GGA-PBEsol gives GaAl5P2Sb4 (space group Cm) (+1.5% uniaxial strain along [010]) a longest Al–X distance (X = first-shell neighbor) of 2.679 Å and a ⟨ε_⊥⟩ of -0.384 %.

r²SCAN predicts that PtNi2Al3 (space group Fmm2) has a longest Al–X distance (X = first-shell neighbor) of 2.469 Å.

GGA-PBEsol predicts that Sc2GaAlO6 (space group Cm) (-0.75% uniaxial strain along [100]) has a longest Al–X distance (X = first-shell neighbor) of 2.003 Å and a ⟨ε_⊥⟩ of 0.215 %.

GGA-PBE gives Ga3AlP2As2 (space group Cm) (+0.75% uniaxial strain along [001]) a longest Al–X distance (X = first-shell neighbor) of 2.488 Å and a ⟨ε_⊥⟩ of -0.164 %.

GGA-PBE predicts that Co2Au2In3Al3 (space group Pm) (-2.4% biaxial strain in the (001) plane) has a longest Al–X distance (X = first-shell neighbor) of 3.066 Å and an ε_⊥ (normal to the (001) plane) of 3.399 %.

r²SCAN predicts that Ag2Cu2Al (space group Immm) (+1.2% biaxial strain in the (100) plane) has a longest Al–X distance (X = first-shell neighbor) of 2.929 Å and an ε_⊥ (normal to the (100) plane) of -1.299 %.

GGA-PBEsol predicts that Cu2InAlO4 (space group C2/m) (+1% uniaxial strain along [100]) has a longest Al–X distance (X = first-shell neighbor) of 1.973 Å.

r2SCAN+D3(BJ) gives AlNbAs2Cl2 (space group P2/m) (at 8 GPa) a longest Al–X distance (X = first-shell neighbor) of 2.507 Å and a volumetric strain of -13.63 %.

GGA-PBE predicts that D0a Cu3Al (-0.5% biaxial strain in the (010) plane) has a longest Al–X distance (X = first-shell neighbor) of 2.617 Å and an ε_⊥ (normal to the (010) plane) of 0.532 %.

r²SCAN predicts that YScAlInN4 (space group Cm) (+1.2% uniaxial strain along [001]) has a longest Al–X distance (X = first-shell neighbor) of 2.148 Å and a ⟨ε_⊥⟩ of -0.261 %.

GGA-PBE predicts that ScAl3O6 (space group Cm) (+0.5% biaxial strain in the (100) plane) has a longest Al–X distance (X = first-shell neighbor) of 2.184 Å and an ε_⊥ (normal to the (100) plane) of -0.386 %.

GGA-PBEsol predicts that AgCu2Al3O6 (space group C2/m) (-1.5% biaxial strain in the (001) plane) has a longest Al–X distance (X = first-shell neighbor) of 1.959 Å and an ε_⊥ (normal to the (001) plane) of 1.668 %.